Bismuth incorporated on the hafnium sublattice ($\mathrm{Bi_{Hf}}$) (15-fold site) in Hf$_{3}$AlN (space group Cmcm) (1 in 18) was studied in r2SCAN meta-GGA, where its substitutional energy equals 3.39 eV.

Within GAM, silicon incorporated on the gallium sublattice ($\mathrm{Si_{Ga}}$) in V$_{2}$GaC MAX phase (1 in 8) is found to have a substitutional energy of -0.32 eV.

Within MACE-MPA-0 (machine-learned potential), phosphorus incorporated on the zinc sublattice ($\mathrm{P_{Zn}}$) in orthorhombic perovskite ZnGeO$_{3}$ (1 in 8) is found to have a substitutional energy of 1.63 eV.

Cl substituting for O (site 1 of 4) in BaNb7O9 (space group P4/mmm) (1 in 18) was studied in SevenNet-l3i5 (machine-learned potential), where its substitutional energy equals 2.31 eV.

Within r2SCAN meta-GGA, antimony incorporated on the iridium sublattice ($\mathrm{Sb_{Ir}}$) in IrGe$_{4}$ (space group P3$_{1}$21) (1 in 6) is found to have a substitutional energy of 3.77 eV.

Within AM05, tellurium incorporated on the tin sublattice ($\mathrm{Te_{Sn}}$) in ilmenite-type ZnSnO$_{3}$ (1 in 8) (remark: doubtful: it includes the strain energy of another functional's geometry) is found to have a substitutional energy of 2.66 eV.

Within r2SCAN meta-GGA, platinum incorporated on the cobalt sublattice ($\mathrm{Pt_{Co}}$) (11-fold site) in CuCo$_{2}$Sn$_{2}$ (space group P2/c) (1 in 12) is found to have a substitutional energy of -0.77 eV.

K substituting for Sr in Sr2Pt3Ga4Sn (space group P-4m2) (1 in 8) was studied in r2SCAN meta-GGA (remark: doubtful), where its substitutional energy equals 1.78 eV.

Within HSE06 hybrid DFT, bromine incorporated on the oxygen sublattice ($\mathrm{Br_{O}}$) in Zn$_{2}$SiO$_{4}$ phase II (1 in 16) is found to have a substitutional energy of 5.65 eV.

Within rVV10, aluminum incorporated on the tin sublattice ($\mathrm{Al_{Sn}}$) (site 1 of 2) in HfSn$_{2}$Pt$_{2}$S$_{10}$ (space group P3m1) (1 in 6) is found to have a substitutional energy of -1.10 eV.

Pb substituting for Rh in Nb3Rh (space group Pm-3n) (1 in 8) was studied in DFT (PBEsol), where its substitutional energy equals 1.78 eV.

Fe substituting for Al in RuAl2 (space group Fddd) (1 in 32) was studied in HSE06 hybrid DFT, where its substitutional energy equals 1.70 eV.

Within r2SCAN meta-GGA, sulfur incorporated on the tellurium sublattice ($\mathrm{S_{Te}}$) in InTe (space group Fm$\bar{3}$m) (1 in 16) (remark: doubtful) is found to have a substitutional energy of 0.00 eV.

Nitrogen incorporated on the sulfur sublattice ($\mathrm{N_{S}}$) (site 3 of 3) in CdZn$_{3}$S$_{3}$Te (space group Cm) (1 in 12) was studied in r²SCAN+D3(BJ), where its substitutional energy equals 2.85 eV.

As substituting for Te (site 1 of 2) in NbW3Se6Te2 (space group P3m1) (1 in 6) was studied in PET-OMAD-S (machine-learned potential) (remark: doubtful: it includes the strain energy of another functional's geometry), where its substitutional energy equals 0.10 eV.

Antimony incorporated on the sulfur sublattice ($\mathrm{Sb_{S}}$) (site 2 of 3) in a sheet of ordered SnS$_{1.5}$Te$_{0.5}$ (1 in 18) was studied in TM (remark: doubtful: it includes the strain energy of another functional's geometry), where its substitutional energy equals 1.80 eV.